{"formula": "Ca3RhC4", "sg": "C2/m, no. 12", "xc": "r2SCAN", "average volume per atom [Å^3/atom]": 16.0}
{"formula": "BaTe3", "sg": "P-421m, no. 113", "xc": "HSE06", "average volume per atom [Å^3/atom]": 35.6}